In3Ti4 (P6_3/m, No. 176) by PBEsol → lowest optical phonon at the zone centre (negative if imaginary) 85.71 cm⁻¹
Mg2RhSi (P63/mmc), (10-10) surface, 10.8 Å film by SCAN+rVV10 (remark: doubtful) → density of states within about 0.2 eV of the Fermi level 0.380 states/eV per atom
TiHf2Te6 (R-3, No. 148) by HISS → calculated band gap 0.00 eV
Mn3Sn2 (R-3m), (10-11) surface, 4.5 Å film by PBEsol (remark: not the ground state; doubtful) → mean distance to the nearest neighbour 2.474 Å, distance between the film's outermost nuclei 4.000 Å
PdTiSi (P-62m, No. 189) by LAK → density of states within about 0.4 eV of the Fermi level 0.550 states/eV per atom
Ga2AgSe4 (I-4, No. 82), Zn dopant on a Ga site (Zn_Ga) (site 2 of 2), 1 in every 10 substituted by PBEsol → density of states within about 0.4 eV of the Fermi level 0.638 states/eV per atom
Cd7S6Se (R3m), neutral S vacancy (site 4 of 6), 42-atom cell by PBEsol → calculated widest gap near the Fermi level 0.887 eV, calculated gap between filled and empty levels 0.887 eV
Ni3In (Pm-3m), Ca substituting for Ni, 1 in 24 by PET-OMat-S (machine-learned potential) → substitution energy 0.73 eV
ZnCuRhLa (R3m, No. 160), neutral Rh-on-La antisite (Rh_La), supercell of 32 atoms by HSE06 → density of states within about 0.4 eV of the Fermi level 0.392 states/eV per atom
ordered Sc0.25Al0.75N (P3m1, No. 156), Hg dopant on an Al site (Hg_Al) (site 4 of 6), 1 in every 18 substituted by PBEsol → substitution energy 6.22 eV
MgZrO3 (Pnma) by HSE06 → electron effective mass 1.07 electron masses
CdHgTe2 (P3m1), Au substituting for Hg (site 2 of 2), 1 in 8 by HSE06 (remark: doubtful) → net spin moment of the cell 0.000 μB, largest spin moment on one atom 0.000 μB
ZrNi8 (I4/mmm) by r2SCAN → calculated band gap 0.00 eV
1T-PtSe2, Li dopant on a Pt site (Li_Pt), 1 in every 9 substituted by optPBE-vdW → density of states within about 0.4 eV of the Fermi level 0.344 states/eV per atom
ZnTi4GeC2 (P-6m2, No. 187), N dopant on a C site (N_C), 1 in every 8 substituted by r2SCAN → density of states within about 0.4 eV of the Fermi level 0.451 states/eV per atom
Rh5NbScZr5 (P1, No. 1), dopants close together by HSE06 (remark: doubtful: it includes the strain energy of another functional's geometry) → interaction energy of the pair (negative for attraction) -0.126 eV